DFT results

formula, space group, system, functional, remark, result, experiment
rock-salt ScP, Fm-3m, -, HSE06 hybrid DFT, without LO-TO splitting, highest-frequency Γ mode without LO–TO splitting 304 cm-1, -
Y2ScInN4, Cmmm, at 8 GPa, DFT (PBEsol), -, minimum optical phonon frequency ω_min at the Γ point (imaginary modes negative) 102.4 cm-1, -
IrIn2, P4/mmm, -, AM05, -, Debye temperature ΘD from the average sound velocity 247.5 K, -
MgZrNi2, Fm-3m, -, DFT-LDA, -, calculated E_gap 0.00 eV, -
Mg2SiO4, Cmc21, pressure: 10 GPa, MS1, -, calculated Eg^dir 6.016 eV, "Mg2SiO4 (forsterite, Pnma) at ambient pressure: band gap = 8.7 eV (300 K, normal-incidence specular reflectance)"
La2InGaO6, R-3, -, PBE0, without LO-TO splitting, highest-frequency Γ mode without LO–TO splitting 688 cm-1, -
MnZnSe2, R-3m, -, MACE-MPA-0 (machine-learned potential), not the ground state, atomic volume 19.9 Å^3/atom, -
Sc2B2O4SeS, Cm, -, DFT (PBEsol), -, calculated Eg^dir 1.955 eV, -
ordered SnS0.6Se0.4, C2/m, -, r2SCAN meta-GGA, -, mean distance d_avg of the 6 nearest atoms from the Sn site 2.948 Å, -
BaCdCu, P-6m2, -, vdW-DF2, -, minimum optical phonon frequency ω_min at the Γ point (imaginary modes negative) 60.25 cm-1, -
ZnCd3SeTe3, Pmm2, -, r2SCAN meta-GGA, -, electron effective mass 0.09 mₑ, -
GaN, -, -, r2SCAN meta-GGA, -, orientationally averaged refractive index in the long-wavelength limit 2.330; Δn (ne − no) 0.032, "refractive index = 2.33 (hexagonal, at 1240 nm, at 1 eV)"
Sn3AsO4F3, R3, -, DD-r²SCANH, -, calculated Eg^dir 5.911 eV, -
VTa2, P-3m1, using the VMo2 cell parameters, DFT (PBEsol), -, ρ(300 K) 17.2 μΩ-cm, -
YSc2InN4, P4mm, "(001) biaxial strain, ε = +0.75%", DFT (PBEsol), -, "elastic strain energy 1.389 meV atom⁻¹; average in-plane normal stress (+ tensile, − compressive) 2.528 GPa", -
WTi2Ru5, Fmm2, using the WMo2Ru5 cell parameters, HSE06 hybrid DFT, -, density of states within about 0.2 eV of the Fermi energy 0.766 states/eV per atom, -